Simulation summary

| compound | space group | experiment | functional | D_calc [g cm⁻³] | average nearest-neighbour interatomic distance [Å] | unit-cell edge length a [Å] | lattice parameter c [Å] | average distance from the Sc site to its 18 nearest neighbors [Å] |
|---|---|---|---|---|---|---|---|---|
| Be5Sc | P6/mmm | density 2.381 g/cm³ (X-ray density), a = 4.55, c = 3.5 Å (CaCu5 type) | r2SCAN | 2.387 | 2.262 | 4.537 | 3.513 | 2.786 |